Simulation summary

Crystal  Symmetry  System  Theory  Remark  Result
splitting of adsorbed SiH2F2 into adsorbed SiH2F and one fluorine adatom on the silicon-terminated (210) face of HfSi (axis lengths b < c < a)  -  -  harmonic transition-state theory on r2SCAN+rVV10//rev-vdW-DF2  the same calculation in rev-vdW-DF2 missed its lab check on barriers; no saddle, as the path falls straight to the products  log10 of the forward rate constant in s⁻¹ at 200 °C 9.9; log10 of the forward rate constant in s⁻¹ at 300 °C 10.4; log10 of the forward rate constant in s⁻¹ at 400 °C 10.8; log10 of the backward rate constant in site⁻¹ s⁻¹ at 300 °C and unit coverages 9.9; base-10 logarithm of the reactive sticking coefficient at 300 °C 0.0
HfZrO4  Pc  Rh on Hf's site, net spin 2 μB at charge +1 and 1 μB at charge 0  r2SCAN  -  configuration-coordinate difference ΔQ between the q = +1 and q = 0 equilibrium geometries 2.33 amu^½ Å; maximum atomic displacement between charge states +1 and 0 0.19 Å
Ga1 N1  -  Al(Ga)–Si(Ga) complex, charge +1, Cs symmetry, local vibrational mode: the 5th highest of 9 found about its light atoms, shared by the defect's Al and Si, in a phonon gap  r2SCAN  its lab check passed, but had no case like this; further local modes may be missing  Δω_harm (²⁸Si→³⁰Si at defect Si) -3.6 cm-1
the second intermediate in the aqueous cleavage of the Si-N bond of Si(NHSiH3)2(NH2)-NH2 (a cluster model of silicon nitride) by OH⁻ with N(CH3)4⁺  -  3 further explicit waters, etchant at 1 mol/L, its parts already together, associative path; at this point: adduct  B3LYP-D4/C-PCM  -  Si(central)–N(leaving) bond length 2.038 Å; silicon–oxygen distance in the new bond 1.763 Å; angle between the newly bound group and the leaving group at the reaction center 178 deg
4H-SiC  P63mc  Ir(i) center, 4H polytype, charge +2, spin 1/2, about Cs symmetry, nucleus: Si with 4 C at 1.77 to 2.05 Å and 1 Ir at 2.20 Å, 2.2 Å from the atom with the most spin, mean of 2 alike  DD-PBE0 on HSE06 geometries  this charge is never the stable one; sensitive to the k-mesh; the isotropic part lacks core polarization  Si-29 contact hyperfine constant -1.01 MHz; ²⁹Si anisotropic HFCC A_aniso (A∥ = A_iso + 2A_aniso) -7.02 MHz
zinc-blende BN  -  Ir(B) center  r2SCAN with HSE06 band edges  spin-orbit coupling matters here, and is left out; less sure for a partly filled d or f shell; the host's gap may be too narrow  (0/1+) thermodynamic transition level above the valence band edge 2.98 eV; (0/1+) thermodynamic transition level below the conduction band edge 2.81 eV; (1−/0) thermodynamic transition level above the valence band edge 3.88 eV; (1−/0) thermodynamic transition level below the conduction band edge 1.91 eV
breaking of the Si-C bond by H2O attack on SiF3-CH3 (a molecular model of low-k organosilicate) in aqueous media  -  microsolvated with 1 extra H2O, in neat H2O, associative (via adduct)  ωB97M-V/SMD//B3LYP-D4  this method missed its lab check; a structure keeps a stray imaginary mode  Gibbs free energy of the first transition state (Si-O bond formation) relative to the separated reactants at 25 °C 33.3 kJ/mol
gas-phase TS for protolytic formation of GeH2(NH2)2 from GeH3NH2 and NH3 with release of H2  -  singlet reaction channel  ωB97X-D3(BJ)  -  d(Ge–H) of the breaking bond 2.05 Å; Mayer bond order (MBO) of the Ge–H bond being broken 0.43; d(H–N) of the breaking bond 1.18 Å; Mayer bond order (MBO) of the H–N bond being broken 0.54; bond-forming Ge···N distance 1.99 Å; Mayer bond order of the forming Ge-N bond 0.64